Formula & Case & Functional & Remark & Energy of the molecule beside the bond before it reacts (relative to the free gas and the empty glass) [eV] \\
\hline
hydrogenated amorphous Si network (H$_{12}$Si$_{108}$) in which 10% of the atoms are H & reaction Si-H + H2S → Si-SH + H2 of one molecule with one Si-H bond, single 1.49 Å Si–H bond, a low-TS choice, attacked Si linked to 1 H and 3 Si, leaving H linked to 1 Si & r2SCAN on r2SCAN+rVV10 geometries & not checked against measurements; a learned potential made the glass; some cells of the glass have a lower form & -0.14 \\
phosphosilicate glass with one P to eight Si (modelled as Si32P4O74) & reaction P=O + H2 → P(H)-OH of one molecule with one P=O bond, at one 1.45 Å bond picked as typical, with the attacked P bonded to O at 1.45, O at 1.55, O at 1.58 and O at 1.58 Å, and the double bond's O to 1 P & r2SCAN on r2SCAN+rVV10 geometries & not checked against measurements; the glass is a bond-switching model & -0.04 \\
amorphous C$_{96}$H$_{54}$ (a-C:H, [H] = 36 at.%) & reaction C=C + HCl → C(Cl)-CH of one molecule with one C=C bond, typical site: r(C=C) = 1.36 Å, attacked C bonded to 3 C, other C bonded to 3 C at 117° and 117° from the double bond & rev-vdW-DF2 on r2SCAN+rVV10 geometries & not checked against measurements; the glass is a bond-switching model; the molecule is no longer intact at the start & 0.84 \\
a-As$_{2}$Se$_{3}$ & reaction As-Se + NH3 → As-NH2 + H-Se of one molecule with one As-Se bond, attack at the As of one AsSe3 unit, 2.41 Å bond taken as typical, leaving Se shared by 2 As with a bridging angle of 94° & rev-vdW-DF2 on r2SCAN+rVV10 geometries & not checked against measurements; a learned potential made the glass; other bonds change too & -0.40 \\
amorphous Si4O5N2 & reaction Si-N + H2 → Si-H + H-N of one molecule with one Si-N bond, at one 1.73 Å bond picked as typical, with the attacked Si bonded to 2 O and 2 N, and the leaving N to 3 Si at angles of 131° and 131° to the bond & rev-vdW-DF2 on r2SCAN+rVV10 geometries & not checked against measurements; a learned potential made the glass & -0.10 \\
amorphous GeSe & reaction Ge-Ge + H2O → Ge-OH + H-Ge of one molecule with one Ge-Ge bond, at one 2.47 Å bond picked as typical, with the attacked Ge bonded to 2 Se and 2 Ge, and the leaving Ge to 2 Se and 2 Ge at angles of 91°, 102° and 151° to the bond & rev-vdW-DF2 on r2SCAN+rVV10 geometries & not checked against measurements; a learned potential made the glass & -0.52 \\
porous low-k organosilicate glass (SiCOH) with two methyl groups per three Si atoms (simulated as Si$_{27}$C$_{18}$O$_{45}$H$_{54}$) & reaction Si-CH3 + H2S → Si-SH + CH4 of one molecule with one Si-CH3 bond, scissile bond of 1.84 Å chosen to give a low-energy product, attacked Si center bearing 3 O and 1 C, departing C bearing 3 H and 1 Si, angled 109°, 111° and 113° from that bond & r2SCAN+rVV10 & not checked against measurements; the glass is a bond-switching model & -0.36 \\
a-Al$_{2}$SiO$_{5}$ & reaction Si-O + H2 → Si-H + H-O of one molecule with one Si-O bond, single site picked for low TS energy, d(Si–O) = 1.57 Å, attacked Si coordination 4 O, leaving O coordination 1 Si + 1 Al, ∠Si–O–Al = 121° & r2SCAN+rVV10 & not checked against measurements; a learned potential made the glass; the search is unsure in glasses with a metal & 0.11 \\
a-La$_{2}$Si$_{2}$O$_{7}$ & reaction Si-O + H2 → Si-H + H-O of one molecule with one Si-O bond, one site chosen for a low-lying TS, bond length 1.63 Å, attacked Si neighbors: 4 O, leaving O neighbors: 1 Si + 2 La, angles to the bond: 99°, 124° & r2SCAN on r2SCAN+rVV10 geometries & not checked against measurements; a learned potential made the glass; other bonds change too; the search is unsure in glasses with a metal; includes a lasting rearrangement of the glass & 0.96 \\
B/P co-doped amorphous silica (3 B and 2 P per 14 Si, Si$_{28}$B$_{6}$P$_{4}$O$_{75}$ supercell) & reaction P-O + HBr → P-Br + H-O of one molecule with one P-O bond, at a representative 1.56 Å P–O bond, attacked P coordinated by 4 O, leaving O by 1 P and 1 Si, P–O–Si angle 138° & r2SCAN on r2SCAN+rVV10 geometries & not checked against measurements; the glass is a bond-switching model & -0.23 \\
amorphous CaMgSi2O6 & reaction Ca-O + NH3 → Ca-NH2 + H-O of one molecule with one Ca-O bond, at one 2.36 Å bond picked as typical, with the attacked Ca bonded to 6 O, and the leaving O to 1 Si, 1 Mg and 1 Ca at angles of 104° and 129° to the bond & rev-vdW-DF2 on r2SCAN+rVV10 geometries & not checked against measurements; a learned potential made the glass; other bonds change too; the search is unsure in glasses with a metal & -0.27 \\
amorphous Nb2O5 & reaction Nb-O + H2 → Nb-H + H-O of one molecule with one Nb-O bond, at one 1.89 Å bond picked as typical, with the attacked Nb bonded to 7 O, and the leaving O to 2 Nb at an angle of 139° to the bond & PBE0-D3(BJ) on r2SCAN+rVV10 geometries & not checked against measurements; a learned potential made the glass; the search is unsure in glasses with a metal & 0.00 \\
hydrogenated amorphous silicon carbonitride (SiCN:H) with 21% H (modelled as Si46N32C26H28) & reaction Si-H + H2 → Si-H + H2 of one molecule with one Si-H bond, at one 1.47 Å bond picked for a low transition state, with the attacked Si bonded to 1 H, 2 N and 1 C, and the leaving H to 1 Si & r2SCAN+rVV10 & not checked against measurements; the glass is a bond-switching model; this glass's gap and easiest reactions may be those of defects & 0.87 \\
organosilicate glass (SiCOH) with 25% of its bridges as Si-CH$_{2}$-Si (Si$_{32}$C$_{16}$O$_{48}$H$_{32}$ model) & reaction Si-C + HBr → Si-Br + H-C of one molecule with one Si-C bond, one site picked for a low-lying TS, d(Si–C) = 1.87 Å, attacked Si bound to 2 O + 2 C, leaving C to 2 H + 2 Si, ∠Si–C–X = 108°, 108°, 120° & PBE0-D3(BJ) on r2SCAN+rVV10 geometries & not checked against measurements; the glass is a bond-switching model & -0.20 \\
a-SrTiO$_{3}$ & reaction Sr-O + H2 → Sr-H + H-O of one molecule with one Sr-O bond, at one 2.54 Å bond chosen for a low-lying TS, where the attacked Sr has 7 O neighbors and the leaving O has 1 Ti and 3 Sr, at 100°, 104° and 146° to the bond & rev-vdW-DF2 on r2SCAN+rVV10 geometries & not checked against measurements; a learned potential made the glass; other bonds change too; the search is unsure in glasses with a metal & 0.11 \\
amorphous SiOₓ with x = 1.5 (modelled as Si44O66) & reaction Si-Si + HCl → Si-Cl + H-Si of one molecule with one Si-Si bond, at one 2.37 Å bond picked as typical, with the attacked Si bonded to 3 O and 1 Si, and the leaving Si to 2 O and 2 Si at angles of 99°, 109° and 117° to the bond & PBE0-D3(BJ) on r2SCAN+rVV10 geometries & not checked against measurements; the glass is a bond-switching model & 0.86 \\